PET-OMat-S (machine-learned potential) predicts that MgCdSeTe in R3m, #160 (external pressure of 1 GPa) has a volume of 30.9 Å³/atom.

LDA predicts that Au2InGaTe4 in P1, #1 (remark: doubtful: it includes the strain energy of another functional's geometry) has an E_f of -0.13 eV per atom.

rVV10 gives AsSBr in P-1, #2 a lattice parameter a of 3.774 Å, a lattice parameter b of 6.593 Å, a lattice constant c of 6.636 Å, a ρ of 3.998 g cm⁻³, an average nearest-neighbor distance of 2.537 Å and a distance from arsenic to the closest atom in its first coordination shell of 2.389 Å.

PET-OMAD-S (machine-learned potential) gives CdSiN2 in I-42d, #122 an elastic constant C44 of 116.7 GPa, a Hill-averaged Poisson ratio of 0.301, a polycrystalline P-wave velocity of 6.990 km s⁻¹, a S-wave velocity of the polycrystalline material of 3.730 km s⁻¹ and a Debye temperature derived from elastic moduli of 545.6 K.

r²SCAN+D3(BJ) predicts that Sr2GeO4 in Ama2, #40 ((010) in-plane biaxial strain of -3%, no out-of-plane cell relaxation) has a calculated electronic band gap of 4.07 eV.

revPBE0 predicts that ScAlTa2O8 in P2/m, #10 has a calculated electronic band gap of 4.68 eV.

PBEsol predicts that NaZnSb in P63mc has an E_f of -0.28 eV per atom.

PBEsol on HSE06 bands with spin–orbit coupling gives TiSi2C3 in P3m1, #156 a Tr(μ_h)/3 at room temperature of 97.07 cm²/Vs, an in-plane (ab) hole mobility at room temperature of 127.0 cm²/Vs and a μ_h (∥ c, 300 K) of 37.24 cm²/Vs.

PBEsol gives BeHgZnS3 in Imm2, #44 (ε_biax = +1.5% in the (100) plane) (remark: doubtful) an ε_s of 14.1.

PBEsol gives SnGe6Si in I-4 (+2% biaxial strain in the (001) plane) (remark: without LO-TO splitting) an ω_max(Γ) of 352 1/cm.

AM05 predicts that Ge3Si in P-4m2, #115 ([001] axis strained uniaxially by +3%) (remark: doubtful: the gap is so narrow that the bands may be crossed or inverted) has a calculated electronic band gap of 0.06 eV.

GW (G0W0 from r²SCAN) gives GaAl2Bi3 in Imm2, #44 (same cell size and shape as GaAl2Sb3) a calculated electronic band gap of 0.47 eV.

HSE06 predicts that HfZr3Zn4 in Im-3m, #229 has an E_f of -0.27 eV per atom.

r2SCAN gives Ir4Bi4Se3S in R3 a calculated lowest direct bandgap of 1.244 eV.

r2SCAN gives TiMoRu3Co3 in P4mm, #99 an E_f of -0.02 eV per atom.

G0W0+BSE predicts that MgGeO3 in P21/m, #11 has a binding energy E_bind of the lowest momentum-direct exciton of 0.871 eV, an E_X (lowest bright state) of 5.655 eV and a 589 nm refractive index with excitonic contributions included of 1.676. In experiments on MgGeO3 (phase not stated), the refractive index is 1.755 (at 589 nm, middle principal value).

rev-vdW-DF2 gives V2W in I4/mmm (remark: without LO-TO splitting) an ω_max(Γ) of 283 1/cm.

GFN1-xTB (tight binding) gives Zr2SSe3 in P-3m1, #164 (remark: doubtful: it relaxed to a cell whose proportions differ from the given one's by over 8%) a calculated lowest direct bandgap of 0.094 eV.

r²SCANh predicts that MgCd4Te5 in I-4m2 (-3% biaxial strain in the (001) plane) has a calculated lowest direct bandgap of 1.952 eV, a strain energy of 8.491 meV atom⁻¹ and a mean in-plane stress σ_∥ (positive = tensile) of -1.338 GPa.

DD-PBE0 predicts that LuInGa2N4 in P3m1, #156 has a calculated electronic band gap of 1.99 eV.

MACE-MPA-0 (machine-learned potential) predicts that Cd3Zn2S4Se in R3m, #160 ([11-20] axis strained uniaxially by -1.5%) has a min. optical phonon freq. at Γ (imag. as negative) of 23.69 1/cm.

PBEsol gives BaIrSiO6 in P312, #149 (uniaxial [11-20] strain of +2%, laterally clamped) a density of states N(E) averaged over approximately E_F ± 0.2 eV of 0.604 states/eV per atom, a spin polarisation near the Fermi level of 27.55 % and a maximum atom-resolved spin moment of 0.548 μB.

DD-r²SCANH gives Ba2SrH3O3Br3 in R3, #146 (uniaxial [11-20] strain of +2%, laterally clamped) a calculated electronic band gap of 7.08 eV.

TM gives TiNi4Cu in F-43m an E_f of -0.23 eV per atom.